LDA gives Hg2CdMg2Se5 [#119] a hole mass (harmonic mean over directions) of 0.143 m_e, a shear modulus (Hill average) of 15.24 GPa, a Young's modulus (Hill average) of 41.82 GPa, an elastic constant C11 of 81.57 GPa and an elastic constant C12 of 35.92 GPa.

PBE predicts that Ga2SiO5 [#58] (+1% biaxial strain in the (010) plane) (remark: doubtful) has a hole mass (harmonic mean over directions) of 4.229 m_e.

PBEsol gives TiHfC2O8 [#119] (at 1.5 GPa) a hole mass (harmonic mean over directions) of 2.030 m_e.

PBEsol predicts that 10H-ZnS [P63mc] has a hole mass (harmonic mean over directions) of 0.388 m_e. In the lab, ZnS (phase not stated) shows a hole mass of 0.57 m_e (weighted average).

PBE+D3(BJ) predicts that Ga3P2As [#156] has a hole mass (harmonic mean over directions) of 0.175 m_e.

PBEsol predicts that a 2D sheet of TiZrPtS6 has a hole mass (harmonic mean over directions) of 0.417 m_e.

revPBE gives GeSi3 [#156] (at 0.5 GPa) a hole mass (harmonic mean over directions) of 0.194 m_e.

PBEsol gives ScAl3O6 [R3] (on the lattice of ScGa3O6) a hole mass (harmonic mean over directions) of 1.874 m_e.

PBEsol predicts that Y2Tl2S3O [#6] has a hole mass (harmonic mean over directions) of 0.406 m_e.

PBE gives Hf2SrBaO6 [#123] (-1% uniaxial strain along [110]) (remark: doubtful) a hole mass (harmonic mean over directions) of 1.296 m_e.

PBEsol gives c-BN (at 3 GPa) a hole mass (harmonic mean over directions) of 0.514 m_e.

PBE predicts that SnSi4C5 [I-4m2] (+5.4% shear strain between [100] and [001]) (remark: doubtful) has a hole mass (harmonic mean over directions) of 0.700 m_e.

r2SCAN+D3(BJ) predicts that LiOH [#129] (+1% biaxial strain in the (001) plane) has a hole mass (harmonic mean over directions) of 1.853 m_e, an energy relative to the unstrained cell of 0.532 meV/atom and a mean in-plane stress, positive in tension of 1.044 GPa.

PBE gives ScYO3 [#10] (+1% biaxial strain in the (001) plane, other dimensions held) a hole mass (harmonic mean over directions) of 0.928 m_e, an energy relative to the unstrained cell of 2.056 meV/atom and a mean in-plane stress, positive in tension of 2.881 GPa.

PBE gives Mg5ZnO6 [P31m] (+2.25% shear strain between [11-20] and [0001]) a hole mass (harmonic mean over directions) of 1.167 m_e, an energy relative to the unstrained cell of 1.005 meV/atom and a shear stress of 1.171 GPa.

PBE gives PbHfSr2O6 [#225] (remark: doubtful) a hole mass (harmonic mean over directions) of 1.284 m_e.

r2SCAN gives a 2D sheet of MoSeTe (+2.4% biaxial strain in its plane) (remark: doubtful) a hole mass (harmonic mean over directions) of 0.564 m_e.

PBE predicts that AlGaSc2O6 [#146] has a hole mass (harmonic mean over directions) of 1.855 m_e.

PBE+D3(BJ) gives AlAgTe2 [#122] (+2.25% biaxial strain in the (001) plane) a hole mass (harmonic mean over directions) of 0.292 m_e, an energy relative to the unstrained cell of 3.776 meV/atom and a mean in-plane stress, positive in tension of 0.886 GPa.

PBE+D3(BJ) predicts that MoWO4 [#164] has a hole mass (harmonic mean over directions) of 0.542 m_e, a shear modulus (Hill average) of 58.21 GPa, a Young's modulus (Hill average) of 147.6 GPa, an elastic constant C11 of 504.9 GPa and an elastic constant C12 of 174.1 GPa.

PBE predicts that TiSiO4 [#91] (remark: doubtful) has a hole mass (harmonic mean over directions) of 1.468 m_e.

PBEsol gives PtRb2S2 [#71] (-3.6% uniaxial strain along [100]) a hole mass (harmonic mean over directions) of 1.383 m_e.

r2SCAN+rVV10 predicts that AlSc2YN4 [#8] (-1.5% biaxial strain in the (100) plane) has a hole mass (harmonic mean over directions) of 0.554 m_e.

PBEsol gives AlGa3In2N6 [#156] a hole mass (harmonic mean over directions) of 0.424 m_e, a shear modulus (Hill average) of 80.15 GPa, a Young's modulus (Hill average) of 207.2 GPa, an elastic constant C11 of 278.9 GPa and an elastic constant C12 of 111.1 GPa.